Calculated properties

We ran transition-state theory on rev-vdW-DF2//r2SCAN+rVV10 on the reaction AlMe3 → AlMe2* + Me* (AlMe3 = trimethylaluminium) at a full inhibitor layer of butanethiol (bound by BuSH → C4H9S* + ½ H2; 5.7 per nm²), less one molecule per cell, on Ru(0001) (clean surface) (1.57 nm² cell, gas at 10 Pa) (remark: not checked against measurements; from a constrained structure, not a true saddle; the product can fall back, so it assumes a further step that takes 1 s; the top may be a constrained point on the way into the layer; with estimated vibrations) and found that its log10 of the net rate per site in s⁻¹, ignoring competing reactions (150 °C) is -3.0, its log10 of the net rate per site in s⁻¹, ignoring competing reactions (250 °C) is -5.2 and its log10 of the net rate per site in s⁻¹, ignoring competing reactions (350 °C) is -6.6. When the reaction Mo(CO)6 → Mo(CO)5* + CO* at a full inhibitor layer of 1,2,4-triazole (bound by triazole → C2H3N3*; 2.7 per nm²), less one molecule per cell, on W(110) (clean surface) (1.48 nm² cell, gas at 10 Pa) is calculated with transition-state theory on rev-vdW-DF2//r2SCAN+rVV10 (remark: not checked against measurements; an unconfirmed saddle; the product can fall back, so it assumes a further step that takes 1 s; with estimated vibrations), the log10 of the net rate per site in s⁻¹, ignoring competing reactions (150 °C) is -7.6, the log10 of the net rate per site in s⁻¹, ignoring competing reactions (250 °C) is -6.2 and the log10 of the net rate per site in s⁻¹, ignoring competing reactions (350 °C) is -5.2. When the reaction C3H9OSi* + H* → C3H10OSi at a full inhibitor layer of (dimethylamino)trimethylsilane (bound by SiMe3(NMe2) + H* → SiC3H9* + C2H7N; 2.8 per nm²) on amorphous SiO2 with 4.1 OH per nm² (1.45 nm² cell) is calculated with transition-state theory on rev-vdW-DF2//r2SCAN+rVV10 (remark: r2SCAN+rVV10 missed its lab check on layers' densities and losses; a lower path may exist; an unconfirmed saddle; one patch of a glass that a learned potential made; the loss may only thin the layer; the slab has a lower form; with estimated vibrations), the log10 of the net rate per site in s⁻¹, ignoring competing reactions (150 °C) is -3.7, the log10 of the net rate per site in s⁻¹, ignoring competing reactions (250 °C) is -0.4, the log10 of the net rate per site in s⁻¹, ignoring competing reactions (350 °C) is 1.9 and the log10 of the net rate per site in s⁻¹, ignoring competing reactions (450 °C) is 3.5. When the reaction RuO2(μ-O)2* + H2 → (RuO2(μ-O)2·H2)* (with its H-H bond parted) on amorphous Si3N4 with 4.3 NH2 and 4.3 NH per nm², carrying the product of RuO4 → RuO4* (with new covalent bonds) (1.16 nm² cell, gas at 10 Pa) is calculated with transition-state theory on rev-vdW-DF2//r2SCAN+rVV10 (remark: not checked against measurements; a spin crossing wasn't calculated; its edge-sharing tetrahedra may be unusually reactive; one patch of a glass that a learned potential made; the precursor's own reaction is doubtful; the slab has a lower form), the log10 of the net rate per site in s⁻¹, ignoring competing reactions (150 °C) is -3.4, the log10 of the net rate per site in s⁻¹, ignoring competing reactions (250 °C) is -2.3, the log10 of the net rate per site in s⁻¹, ignoring competing reactions (350 °C) is -1.5 and the log10 of the net rate per site in s⁻¹, ignoring competing reactions (450 °C) is -1.0.